Calculated properties

crystal  symmetry  theory  result
NiHgRb$_{2}$F$_{6}$  Fm$\bar{3}$m  r²SCAN  largest atomic moment 1.68 μB; magnetisation 0.00 T; lead of parallel spins over the best other order -18 meV per magnetic atom
Re$_{2}$HfBC  Cmcm  PBE  calculated band gap 0.0 eV
Os$_{2}$W$_{8}$C$_{9}$  R$\bar{3}$m  r²SCAN  formation energy 0.0 eV per atom
Li$_{2}$Na$_{2}$B$_{2}$O$_{5}$  Cmcm  r²SCAN  formation energy -2.4 eV per atom